- Ru [P6<sub>3</sub>/mmc, hexagonal], tensile axis ∥ [10-11], all other σ<sub>ij</sub> = 0: DFT (PBEsol) (remark: the same calculation in r2SCAN missed its lab check) tensile σ<sub>ideal</sub> (first true-stress peak) 30.7 GPa